First-principles data

Calculations on Rh(PF3)2* on Si-terminated RhSi(011) (MnP prototype, b < a < c) at a preadsorbed Si coverage of 12.6 nm⁻² (surface cell area 1.58 nm²) with rev-vdW-DF2 (remark: the search may have missed a lower arrangement of the layer) yield a closest Rh(ads)–Si(surf) contact of 2.38 Å, a maximum Rh-P bond length within the adsorbate of 2.24 Å and a length of the F–P bond in the adsorbed state of 1.58 Å. With HSE06 on r2SCAN geometries, we obtain for an In atom (bonded to 6 O at 2.15 to 2.41 Å) in amorphous In-Ga-Zn oxide (In:Ga:Zn = 3:1:1) (defect-free, quenched sample 7) (remark: such values missed their lab check, which had only other elements; a learned potential made the glass) a ¹¹⁵In quadrupole coupling C_Q (eQV_zz/h) of 199 MHz. With r2SCAN, we obtain for a Ga atom (neighbours O at 1.80, 1.81, 1.83 and 1.93 Å; nearest metal Ga at 2.82 Å; 2.68 Å from the defect) at an O vacancy (charge +2; the missing O was bonded to 2 Ga; nearest metals Ga at 1.9 Å, Ga at 2.7 Å, Ga at 2.8 Å, In at 2.8 Å and Ga at 3.1 Å) in a-In-Ga-O (cation ratio In:Ga = 1:2) (remark: such values missed their lab check; a learned potential made the glass) a ⁷¹Ga quadrupolar coupling constant C_Q of 24.5 MHz and a quadrupole asymmetry parameter η of 0.26. Calculations on a Zn atom (bonded to 4 O; 2.37 Å from the defect) at interstitial H (charge -1; as a hydroxyl; nearest metals Zn at 2.4 Å, Zn at 2.7 Å, Zn at 2.7 Å, In at 2.8 Å and In at 2.9 Å) in a-In-Zn-O (cation ratio In:Zn = 2:1) with r2SCAN (remark: such values missed their lab check; a learned potential made the glass; it may ionize in a larger cell; metals trap two of the electrons, and in HSE06 such forms are almost never as stable as charge +1; includes a lasting rearrangement of the glass) yield a nuclear quadrupole coupling constant C_Q of ⁶⁷Zn of -23.0 MHz and a quadrupole asymmetry parameter η of 0.32. With r2SCAN+rVV10, we obtain for the band of the bend of CH bonded to two C and Hf (mixed with the C-C stretch of CH bonded to two C and Hf; the highest in wavenumber of 5 such; 2 modes per cell) at the reacting site before the step O-Hf(C5H5)(OH)2* + H2O → O-Hf(OH)3* + CpH (earlier: HfCp(NMe2)3 binds at O-H and loses NMe2 as HNMe2, then H2O replaces the grafted group's NMe2 with OH, releasing HNMe2 (twice)) on α-cristobalite SiO2(101) surface with 4.9 single silanol groups per nm² (cell area 1.6 nm²) a fraction of the band's vibrational character from the assigned motion of 61 %. Calculations on the reaction HCOOH* → COOH* + H* on Mo(110) precovered with 1.7 C6H6 per nm² (1.75 nm² cell) with harmonic transition-state theory on rev-vdW-DF2 (remark: this method missed its lab check on clean surfaces' barriers; the barrier may be too high, as the path starts above the reactants' lowest state; any barrier to entering the layer is left out) yield a log10(reaction probability per collision from the gas) at 300 °C, site blocking by the layer ignored of 0.0. With r2SCAN+rVV10//rev-vdW-DF2, we obtain for the reaction Al(CH3)Cl* → AlCl* + CH3* on Al/Cu-terminated η2-CuAl(001) (axes b < c < a) (remark: this method puts whole depositions too far uphill) a ΔE of reaction with adsorbates at infinite separation of 0.19 eV. Calculations on gaseous Zr(SiH3)(NMe2)3⁻ (doublet, anion of: tris(dimethylamido)(silyl)zirconium) with ωB97X-D3(BJ) yield a Hirshfeld charge on Zr of 0.43 e, a q_Hirshfeld(SiH3) of -0.47 e, a lowest charge on any dimethylamino ligand from Hirshfeld population analysis of -0.35 e, a highest sum of Hirshfeld atomic charges within one dimethylamido ligand of -0.29 e, a Hirshfeld spin density on Zr of 0.73 and a Hirshfeld spin population on the SiH₃ ligand of 0.13. Calculations on the gas-phase protolysis TaBr5 + (CH3)3CNH2 → Ta((CH3)3CNH)Br4 + HBr with PBE0-D3(BJ)//ωB97X-D3(BJ) (remark: the same calculation in ωB97M-V missed its lab check on transition metals' reaction enthalpies) yield a ΔH_rxn at 298 K of 13.1 kJ mol⁻¹. With RPBE//r2SCAN+rVV10, we obtain for the reaction CH3* + H* → CH4(g) (recombinative desorption) at two top atoms that face each other across a trough (Ga-CH3 and N-H) on otherwise clean GaN(10-10) (1.32 nm² cell) (remark: not checked against measurements) a reaction energy to the separated products of 0.57 eV, a ΔE_r to the adsorbed product state, prior to desorption of 0.69 eV and a desorption energy of the gaseous product of -0.11 eV. Calculations on the reaction Si3H8* → SiH3SiH2* + SiH3* on Ru/Si-terminated CsCl-type RuSi(110) precovered with 3.1 PF3 per nm² (surface cell area 0.97 nm²) with r2SCAN+rVV10//rev-vdW-DF2 (remark: the same calculation in rev-vdW-DF2 missed its lab check on clean surfaces' barriers; an adsorbate has partly split; it may split as it lands; the saddle has no imaginary mode on a rigid slab; the barrier may be too low, as DFT didn't follow the whole path) yield a forward activation barrier from the adsorbed reactant of 1.10 eV. With PW6B95-D3(BJ)//ωB97X-D3(BJ), we obtain for the gas-phase insertion Pt(CH3)3Cp + SiHCl → Pt(SiHClCH3)(CH3)2Cp (remark: the same calculation in ωB97M-V missed its lab check on activation energies) an enthalpy barrier at 298 K with respect to the free reactants on the singlet potential energy surface of 0.2 kJ mol⁻¹.